Within r²SCAN+rVV10, the reaction Hf(MeCp)2Me(OMe) → Hf(MeCp)2(OMe)* + Me* (Hf(MeCp)2Me(OMe) = methoxo(methyl)bis(methylcyclopentadienyl)hafnium) on Ru(0001), with a quarter layer of O in hcp hollows (2×2) (1.01 nm² cell) (remark: this method missed its lab check on barriers; a lower path may exist; crowded by its periodic images) is found to have an ETS − EIS, with the adsorbed state as initial state (IS) of 0.17 eV and an apparent barrier (transition state vs. separated reactants) of -1.75 eV.